First-principles data

| compound | space group | system | functional | defect formation enthalpy ΔH_f [eV] |
|---|---|---|---|---|
| YNi2GeP | I4mm | neutral Ge vacancy, 25-atom cell, from the pure elements | DFT-r2SCAN | 2.24 |